NiTa2F12 (P-1), sheet, 1 layer | rVV10 | enthalpy of formation: -3.0 eV/atom
Co3PtNi2 (I41/amd), (001) surface, 15.8 Å film | r2SCAN meta-GGA | magnetic moment: 1.3 μB per atom